Formula & Functional & Remark & Index of refraction at 1550 nm \\
\hline
melt-quenched amorphous GeTeSe (atomic ratio Ge:Te:Se = 33:13:54) & r2SCAN with HSE06's shift & a learned potential made the glass & 2.738 \\
melt-quenched amorphous GeSbTeSe (atomic ratio Ge:Sb:Te:Se = 16:13:42:29) & r2SCAN with HSE06's shift & a learned potential made the glass & 3.608 \\
melt-quenched amorphous GeSbTe (atomic ratio Ge:Sb:Te = 37:22:41) & r2SCAN with HSE06's shift & a learned potential made the glass & 5.180 \\
melt-quenched amorphous GeSbTe (atomic ratio Ge:Sb:Te = 40:22:38) & r2SCAN with HSE06's shift & a learned potential made the glass & 5.065 \\
melt-quenched amorphous AgSe (atomic ratio Ag:Se = 8:92) & r2SCAN with HSE06's shift & a learned potential made the glass & 3.111 \\
melt-quenched amorphous GeSbSeS (atomic ratio Ge:Sb:Se:S = 24:19:44:13) & r2SCAN with HSE06's shift & a learned potential made the glass & 2.969 \\
melt-quenched amorphous GeSbTeSe (atomic ratio Ge:Sb:Te:Se = 15:11:46:28) & r2SCAN with HSE06's shift & a learned potential made the glass & 3.729 \\
amorphous Ge40S21Te21Se18 & r2SCAN with HSE06's shift & a learned potential made the glass & 3.263 \\
melt-quenched amorphous AsTeSe (atomic ratio As:Te:Se = 31:11:58) & r2SCAN with HSE06's shift & a learned potential made the glass & 3.005 \\
melt-quenched amorphous InSbTeSe (atomic ratio In:Sb:Te:Se = 18:5:46:31) & r2SCAN with HSE06's shift & a learned potential made the glass & 4.172 \\
amorphous Si12Te82Se6 & r2SCAN with HSE06's shift & a learned potential made the glass & 4.204 \\
melt-quenched amorphous GeSbTeSe (atomic ratio Ge:Sb:Te:Se = 15:25:31:29) & r2SCAN with HSE06's shift & a learned potential made the glass & 4.013 \\